Compound	System	Functional	Remark	Areal density of O(film)–Ni(electrode) contacts [per nm²]	Minimum d(O–Ni) across the interface (film O, electrode Ni) [Å]	Mean interfacial bond length between film O and electrode Ni [Å]	Areal density of Zr(film)–Ni(electrode) contacts [per nm²]	Minimum d(Zr–Ni) across the interface (film Zr, electrode Ni) [Å]	Mean interfacial bond length between film Zr and electrode Ni [Å]
zero-bias (short-circuit) capacitor with Ni(001) contacts on both faces of a P42/nmc Hf<sub>0.5</sub>Zr<sub>0.5</sub>O<sub>2</sub>(100) layer	8 cation planes thick, ordered alloy, clamped to the polar phase's lattice, pseudocubic indices, fourfold axis in the plane along the polar phase's long axis, fcc Ni strained to fit the film, abrupt single-domain model, at the narrower of its two interfaces	r2SCAN+rVV10	not checked against measurements	15.1	1.94	1.99	15.1	2.71	3.17